Calculated properties

Compound  Symmetry  Theory  Result
Pb2Sn3Te5  R-3m  HSE  computed minimum direct energy gap 0.61 eV
ErIr4B4  P42/n  GGA-PBE  volume 12.8 Å3/atom
Na3AuS2  R-3c  HSEsol  computed VBM–CBM gap 3.43 eV
strontium bromate  Cc  r²SCAN  E_form -0.73 eV atom⁻¹
aluminium metaborate  I4_1md  GGA-PBE  mass per unit volume 0.67 g/cm^3; signed distance to the hull of all other phases (positive above) 147 meV atom⁻¹; atomisation energy per atom 6.49 eV atom⁻¹
Sr2LuNbO6  I4/m  HSE  computed minimum direct energy gap 4.91 eV
kagome metal potassium vanadium antimonide  -  r²SCAN  mass per unit volume 5.54 g/cm^3; signed distance to the hull of all other phases (positive above) -9 meV atom⁻¹; atomisation energy per atom 3.38 eV atom⁻¹; DOS(EF) 0.33 per eV per atom
InOI  Pmmn  rev-vdW-DF2  volume 24.5 Å3/atom